DFT results

An O atom (bonded to 1 In, 2 Ga and 1 Zn; 2.82 Å from the defect) at interstitial H (charge -1; as H on metal; nearest metals Ga at 1.6 Å, Zn at 2.5 Å, Zn at 2.8 Å, Ga at 3.1 Å and Ga at 3.2 Å) in a-InGaZnO4 (cooling rate 270 K/ps) was studied in LAK on r2SCAN geometries (remark: such values missed their lab check; a learned potential made the glass; usually not the lowest form at this charge), where its oxygen-17 quadrupolar coupling C_Q equals -1.72 MHz.